Calculated properties

r2SCAN predicts that the (001) surface of V11Co (space group #71) (film 12.3 angstroms in thickness) has a density of states within about 0.2 eV of the Fermi level of 1.228 states/eV per atom.
HSE06 predicts that the (10-10) surface of Ca2Ag6Zn (space group P-3m1) (10.1 Å film) (remark: doubtful) has a density of states within about 0.2 eV of the Fermi level of 0.338 states/eV per atom.
SOGGA predicts that the (110) surface of Ir5Co4 (space group #139) (film 11.0 angstroms in thickness) (remark: not the ground state) has a density of states within about 0.2 eV of the Fermi level of 1.697 states/eV per atom, a spin polarisation near the Fermi level of -17.87 % and a largest spin moment on one atom of 1.675 μB.
HSE06 gives SrZnGa2 (space group #63) a density of states within about 0.2 eV of the Fermi level of 0.282 states/eV per atom.
LDA gives the (010) surface of AgCuNiSn (space group #11) (film 4.3 angstroms in thickness) a density of states within about 0.2 eV of the Fermi level of 0.617 states/eV per atom.
r2SCAN predicts that TiTaGe (space group #139) has a density of states within about 0.2 eV of the Fermi level of 0.519 states/eV per atom.
BEEF-vdW gives BaCa2Zn2Ga2 (space group #166) a density of states within about 0.2 eV of the Fermi level of 0.469 states/eV per atom.
rVV10 gives Ta2WS5Se (space group #8) a density of states within about 0.2 eV of the Fermi level of 0.602 states/eV per atom, a shear modulus (Hill average) of 31.64 GPa, a Young's modulus (Hill average) of 79.49 GPa and a Poisson's ratio (Hill average) of 0.256.
r²SCAN+SOC predicts that the (10-11) surface of Pt2Ag3 (space group #166) (film 9.6 angstroms in thickness) has a density of states within about 0.2 eV of the Fermi level of 0.502 states/eV per atom.
LDA gives BaCoAuP (space group #129) a density of states within about 0.2 eV of the Fermi level of 0.724 states/eV per atom, a spin polarisation near the Fermi level of 12.06 % and a largest spin moment on one atom of 0.327 μB.
PBEsol predicts that the (010) surface of HfTiBi (space group Pnma) (7.6 Å film) has a density of states within about 0.2 eV of the Fermi level of 1.254 states/eV per atom.
r2SCAN gives the (001) surface of CaNiSi2 (space group #63) (film 7.8 angstroms in thickness) a density of states within about 0.2 eV of the Fermi level of 0.478 states/eV per atom.
r2SCAN predicts that the (100) surface of V7Pt (space group I4/mmm) (10.5 Å film) has a density of states within about 0.2 eV of the Fermi level of 0.931 states/eV per atom.
BEEF-vdW predicts that the (11-20) surface of Nb4AlC2P (space group P-6m2) (6.4 Å film) has a density of states within about 0.2 eV of the Fermi level of 0.690 states/eV per atom.
BLYP gives a (10-11) surface slab of Fe3SnGe (ca. 8 Å thick, in the ordered crystal's own setting) a density of states within about 0.2 eV of the Fermi level of 0.768 states/eV per atom, a spin polarisation near the Fermi level of -10.91 % and a largest spin moment on one atom of 2.234 μB.
HISS gives the (10-11) surface of Ir3Sn4 (space group #166) (film 3.6 angstroms in thickness) a density of states within about 0.2 eV of the Fermi level of 0.529 states/eV per atom.